Q: What does PBEsol on HSE06 geometries give for a C-on-Al substitution paired with a Zn-on-Al substitution in corundum (Al2O3) (charge +1, spin 1/2, about C1 symmetry, nucleus: Al with 6 O at 1.86 to 1.96 Å, 1.91 Å from the atom with the most spin) (remark: the isotropic part lacks core polarization)?
A: The isotropic ²⁷Al HFCC is -13.7 MHz and the ²⁷Al anisotropic hyperfine constant b (A∥ = a + 2b) is 0.67 MHz.

Task: estimate the PBEsol on HSE06 geometries result for B on Al's site next to Sc on Al's site in wurtzite AlN in P63mc (charge -1, spin 1/2, about C1 symmetry, nucleus: Al with 4 N at 1.90 to 1.94 Å, 2.84 Å from the atom with the most spin) (remark: the isotropic part lacks core polarization).
Answer: isotropic ²⁷Al HFCC 31.4 MHz and ²⁷Al anisotropic hyperfine constant b (A∥ = a + 2b) 6.44 MHz